First-principles data

* Mo (110), bare, reaction MoO2Cl2 → MoOCl2* + O* at a full inhibitor layer of hexanethiol (bound by HexSH → C6H13S* + ½ H2; 5.9 per nm²), less one molecule per cell,, 10 Pa gas pressure, 1.54 nm² cell: transition-state theory on rev-vdW-DF2//r2SCAN+rVV10 (remark: not checked against measurements; from a constrained structure, not a true saddle; the adsorbed precursor is ionized, so this holds only at about one per cell; the inhibitors move aside, over an unknown barrier; the reference layer relaxed to a lower form; the top may be a constrained point on the way into the layer; with estimated vibrations) base-10 logarithm of the per-site net rate in s⁻¹ at 250 °C, assuming no competing reactions -0.9, base-10 logarithm of the per-site net rate in s⁻¹ at 400 °C, assuming no competing reactions -0.8, base-10 logarithm of the per-site net rate in s⁻¹ at 550 °C, assuming no competing reactions -0.7
* amorphous Si3N4, surface groups: 4.3 NH2/nm² + 4.3 NH/nm², bis(ethylcyclopentadienyl)ruthenium adsorbed on a full inhibitor layer of (3-aminopropyl)triethoxysilane (bound by APTES → SiC9H22NO3* + H*; 1.7 per nm²), less one molecule per cell,, simulation cell cross-section 1.16 nm²: rev-vdW-DF2//r2SCAN+rVV10 (remark: not checked against measurements; one patch of a glass that a learned potential made; the slab has a lower form) non-dissociative adsorption energy (negative if bound) -1.07 eV
* Cu (111), bare, reaction [C4H3S]* + HfCp(NMe2)3 → NMe2* + [C4H3S]Hf(C5H5)(NMe2)2* (HfCp(NMe2)3 = (cyclopentadienyl)tris(dimethylamido)hafnium) at a full inhibitor layer of thiophene (bound by thiophene → C4H3S* + ½ H2; 4.7 per nm²), less one molecule per cell,, 10 Pa gas pressure, 1.48 nm² cell: transition-state theory on rev-vdW-DF2//r2SCAN+rVV10 (remark: not checked against measurements; from a constrained structure, not a true saddle; the final products' energy is unknown; with estimated vibrations) base-10 logarithm of the per-site net rate in s⁻¹ at 150 °C, assuming no competing reactions -26.0, base-10 logarithm of the per-site net rate in s⁻¹ at 250 °C, assuming no competing reactions -21.6, base-10 logarithm of the per-site net rate in s⁻¹ at 350 °C, assuming no competing reactions -18.5
* W (110), bare, reaction [C2H6N]* + WF6 → F* + [C2H6N]WF5 at a full inhibitor layer of bis(dimethylamino)dimethylsilane (bound by SiMe2(NMe2)2 → SiC4H12N* + C2H6N*; 1.3 per nm²), simulation cell cross-section 1.48 nm²: optB88-vdW//r2SCAN+rVV10 (remark: not checked against measurements; other bonds change too) reaction energy with the products still adsorbed, referenced to the separated reactants -0.66 eV, ΔE, separated reactants → separated products 0.43 eV
* a-SiO2 with an OH site density of 4.1 sites/nm², triisobutylaluminium adsorbed on a full inhibitor layer of (dimethylamino)trimethylsilane (bound by SiMe3(NMe2) + H* → SiC3H9* + C2H7N; 2.8 per nm²), simulation cell cross-section 1.45 nm²: transition-state theory on ωB97M-V//r2SCAN+rVV10 (remark: not checked against measurements; one patch of a glass that a learned potential made; the slab has a lower form; with estimated vibrations) log10 of the rate constant for non-dissociative desorption in s⁻¹ at 150 °C 10.9, log10 of the rate constant for non-dissociative desorption in s⁻¹ at 250 °C 12.6
* clean TiN(100) surface, reaction C2H5O* → C2H4O + H* at a full inhibitor layer of ethanol (bound by EtOH → C2H5O* + ½ H2; 6.7 per nm²), simulation cell cross-section 1.78 nm²: transition-state theory on optB88-vdW//r2SCAN+rVV10 (remark: r2SCAN+rVV10 missed its lab check on layers' densities and losses; a structure isn't fully relaxed; an approximate top, which may be no true saddle; other bonds change too; the reference surface relaxed to a lower form; the saddle may be that of another motion; with estimated vibrations) base-10 logarithm of the per-site net rate in s⁻¹ at 150 °C, assuming no competing reactions -18.8, base-10 logarithm of the per-site net rate in s⁻¹ at 250 °C, assuming no competing reactions -12.7, base-10 logarithm of the per-site net rate in s⁻¹ at 350 °C, assuming no competing reactions -8.5, base-10 logarithm of the per-site net rate in s⁻¹ at 450 °C, assuming no competing reactions -5.4
* uncovered t-W2N(001), β-Mo2N prototype, tricarbonyl(trimethylenemethane)ruthenium adsorbed, 10 Pa gas pressure, 1.46 nm² cell: transition-state theory on rev-vdW-DF2//r2SCAN+rVV10 (remark: not checked against measurements; its electronic state is in doubt; the adsorbed molecule has a nearly broken bond; the slab has a lower form) log₁₀ of the equilibrium fractional surface coverage of the undissociated molecule at 250 °C, reactions excluded 0.0
* amorphous WO3 with 4.1 OH per nm² (a model of tungsten's native oxide), carrying the product of O-H* + Ru(EtCp)(dmpd) → O-Ru(EtCp)* + Hdmpd, reaction Ru(EtCp)* + H2 → RuH* + EtCpH, 10 Pa gas pressure, 1.46 nm² cell: transition-state theory on r2SCAN+rVV10 (remark: not checked against measurements; a structure isn't fully relaxed; one patch of a glass that a learned potential made; the precursor's own reaction is doubtful; with estimated vibrations) Arrhenius desorption energy E_des of the gaseous product, T = 250 °C 3.51 eV, log10 of the prefactor of desorption of the gaseous product in s⁻¹ at 250 °C 19.0, log10 of the rate coefficient for desorption of the gaseous product in s⁻¹ at 250 °C -14.8
* a-HfO2 with an OH site density of 6.7 sites/nm², reaction Hf(NEtMe)4 → HfC12H32N4(H)* (in which the surface's O-H bond parts, with what it took from the surface in brackets; Hf(NEtMe)4 = tetrakis(ethylmethylamido)hafnium) at a full inhibitor layer of aniline (bound by aniline + OH* → C6H6N* + H2O; 4.2 per nm²), 10 Pa gas pressure, 1.19 nm² cell: transition-state theory on optB88-vdW//r2SCAN+rVV10 (remark: not checked against measurements; a product has no bond to the surface, and might desorb; a surface atom is drawn up, over an unknown barrier; an unconfirmed saddle; crowded by its periodic images; one patch of a glass that a learned potential made; the product can fall back, so it assumes a further step that takes 1 s; with estimated vibrations) base-10 logarithm of the per-site net rate in s⁻¹ at 150 °C, assuming no competing reactions -25.3, base-10 logarithm of the per-site net rate in s⁻¹ at 250 °C, assuming no competing reactions -24.0, base-10 logarithm of the per-site net rate in s⁻¹ at 350 °C, assuming no competing reactions -23.1
* Ru (0001), bare, reaction [C3H4F3S]* + HfCl4 → Cl* + [C3H4F3S]HfCl3 at a full inhibitor layer of CF3C2H4SH (bound by CF3C2H4SH → C3H4SF3* + ½ H2; 5.7 per nm²), less one molecule per cell,, 10 Pa gas pressure, 1.57 nm² cell: transition-state theory on optB88-vdW//r2SCAN+rVV10 (remark: not checked against measurements; from a constrained structure, not a true saddle; the products lie above the transition state; the reference layer relaxed to a lower form; the separated products may be too high; the top may be a constrained point on the way into the layer; with estimated vibrations) base-10 logarithm of the per-site net rate in s⁻¹ at 150 °C, assuming no competing reactions -2.9, base-10 logarithm of the per-site net rate in s⁻¹ at 250 °C, assuming no competing reactions -2.4, base-10 logarithm of the per-site net rate in s⁻¹ at 350 °C, assuming no competing reactions -2.1
* Si(110) slab with one H adsorbed on each Si atom of the top layer, reaction Si-H* + MoOCl4 → Si-Cl* + MoHOCl3, simulation cell cross-section 1.25 nm²: HSE06-D3(BJ)//r2SCAN+rVV10 (remark: not checked against measurements) ΔE, separated reactants → separated products -0.41 eV